Formula; Symmetry; Theory; Critical temperature Tc (Coulomb pseudopotential μ* = 0.10) [K]; Critical temperature Tc (Coulomb pseudopotential μ* = 0.16) [K]
Hf6GaBi2; No. 189; DFT (r2SCAN); 0.00; 0.00
Y3Mg3IrCuAl; P-6; PBEsol with spin–orbit coupling; 0.76; 0.14
Zr2NiP; No. 11; DFT (r2SCAN); 0.42; 0.00
YCuIn; P-62m; DFT (r2SCAN); 0.00; 0.00